First-principles data

Crystal & Symmetry & Functional & Result \\
\hline
Tl$_{2}$Sc$_{2}$NpS$_{6}$ & C2/m, no. 12 & r²SCAN+rVV10 & energy above hull 22 meV/atom; cohesive energy 4.97 eV/atom; density 5.44 g/cm³; formation energy with spin-orbit coupling -1.622 eV/atom \\
Pd$_{4}$AgTe & P2$_{1}$/m, no. 11 & r²SCAN & electrons per atom (filled shells, Te 5p) 3.9; band centre from the Fermi level (filled shells, Te 5p) -4.86 eV \\